Formula  Space group  Case  Method  Remark  Hf-177 isotropic HFCC [MHz]  Axial part (A∥ − A_iso)/2 of the ¹⁷⁷Hf hyperfine tensor [MHz]
HfZrO4  Pc  La on Zr's site next to Ti on Hf's site, polar orthorhombic phase, Hf and Zr in alternate (001) planes, charge 0, spin 1/2, about C1 symmetry, nucleus: Hf with 7 O at 2.01 to 2.32 Å, 2.14 Å from the atom with the most spin  HSE  a lower, rearranged state exists; the isotropic part lacks core polarization  -3.42  2.31
HfO2  Pca21, #29  N dopant on an O site complexed with H at an interstitial site, charge +1, spin 1/2, on the O site with 3 Hf at a mean 2.10 Å, about C1 symmetry, nucleus: Hf with 6 O at 2.03 to 2.25 Å and 1 N at 2.22 Å, 2.22 Å from the atom with the most spin  DD-PBE0 on HSE06 geometries  this charge is never the stable one; the electron may be partly the host's own; the isotropic part lacks core polarization  -7.20  0.83
zircon-type HfSiO4  -  Ni dopant on a Hf site, charge -2, spin 1, about C2v symmetry, nucleus: Hf with 8 O at 2.06 to 2.31 Å, 3.43 Å from the atom with the most spin, mean of 2 alike  r2SCAN on HSE06 geometries  hardly checked against measurements for such a metal; the isotropic part lacks core polarization  -1.44  0.10